Computed values

Calculations on an In atom (bonded to 6 O; 2.21 Å from the defect) at an O vacancy holding one H (charge +1; as H on metal; the missing O was bonded to 1 In and 2 Zn; nearest metals Zn at 1.8 Å, In at 2.2 Å, Zn at 2.3 Å, In at 2.8 Å and Ga at 3.1 Å) in amorphous InGaZnO4 quenched at 270 K/ps with HSE06 on r2SCAN geometries (remark: such values missed their lab check, which had only other elements; a learned potential made the glass; includes a lasting rearrangement of the glass; the sign means little, as η is near 1) yield a ¹¹⁵In NQCC (C_Q) of -222 MHz.
Calculations on an In atom (bonded to 5 O at 2.06 to 2.29 Å) in amorphous In-Ga-Zn oxide (In:Ga:Zn = 4:2:3) (defect-free, quenched sample 5) with HSE06 on r2SCAN geometries (remark: such values missed their lab check, which had only other elements; a learned potential made the glass) yield a ¹¹⁵In NQCC (C_Q) of -112 MHz.
With HSE06 on r2SCAN geometries, we obtain for an In atom (bonded to 6 O at 2.14 to 2.32 Å) in amorphous In-Zn oxide (In:Zn = 1:1) (defect-free, quenched sample 3) (remark: such values missed their lab check, which had only other elements; a learned potential made the glass) a ¹¹⁵In NQCC (C_Q) of -108 MHz.
With HSE06 on r2SCAN geometries, we obtain for an In atom (bonded to 5 O; to 6 O without the defect; 2.48 Å from the defect) at an O vacancy (charge 0; the missing O was bonded to 4 In; nearest metals In at 1.6 Å, In at 1.8 Å, In at 2.4 Å, In at 2.5 Å and In at 3.7 Å) in In2O3 in the amorphous state (remark: such values missed their lab check, which had only other elements; a learned potential made the glass) a ¹¹⁵In NQCC (C_Q) of -292 MHz.
With LAK on r2SCAN geometries, we obtain for an In atom (with a share of the trapped electrons; neighbours O at 2.09, 2.17, 2.25 and 2.40 Å; nearest metal Zn at 2.67 Å; 3.27 Å from the defect) at interstitial H (charge -1; as a hydroxyl; nearest metals Ga at 2.4 Å, Zn at 2.6 Å, In at 2.9 Å, Zn at 3.0 Å and Zn at 3.0 Å) in In-Ga-Zn oxide (amorphous, 1:3:2 metal atomic ratio) (remark: such values missed their lab check, which had only other elements; a learned potential made the glass; metals trap two of the electrons, and in HSE06 such forms are almost never as stable as charge +1; includes a lasting rearrangement of the glass; the sign means little, as η is near 1) a ¹¹⁵In NQCC (C_Q) of -202 MHz and an asymmetry parameter η of the electric field gradient tensor of 0.90.
With r²SCAN, we obtain for an In atom (bonded to 5 O at 2.03 to 2.21 Å) in In-Ga-Zn oxide (amorphous, 5:1:6 metal atomic ratio) (defect-free, quenched sample 4) (remark: such values missed their lab check, which had only other elements; a learned potential made the glass) a ¹¹⁵In NQCC (C_Q) of 382 MHz and an asymmetry parameter η of the electric field gradient tensor of 0.46.
Calculations on an In atom (with a share of the trapped electrons; neighbours O at 2.13, 2.28, 2.32 and 2.37 Å; nearest metal Ga at 2.81 Å; 1.89 Å from the defect) at an O vacancy (charge 0; the missing O was bonded to 2 In and 1 Ga; nearest metals Ga at 1.6 Å, In at 1.9 Å, In at 2.6 Å, Zn at 2.7 Å and Zn at 2.9 Å) in In-Ga-Zn oxide (amorphous, 2:1:1 metal atomic ratio) with HSE06 on r2SCAN geometries (remark: such values missed their lab check, which had only other elements; a learned potential made the glass; the sign means little, as η is near 1) yield a ¹¹⁵In NQCC (C_Q) of -373 MHz and an asymmetry parameter η of the electric field gradient tensor of 0.96.